Simulation summary

Q: What does r2SCAN give for Ag4RuO5 (No. 2) (non-spin-polarized)?
A: The density ρ is 7.30 g/cm³, the cohesion energy is 3.63 eV/atom and the density of states at the Fermi level is 0.56 per eV per atom.

Task: estimate the r2SCAN result for RuIrO3 (No. 14).
Answer: density ρ 10.31 g/cm³, energy relative to competing phases 77 meV per atom, cohesion energy 5.32 eV/atom and density of states at the Fermi level 0.44 per eV per atom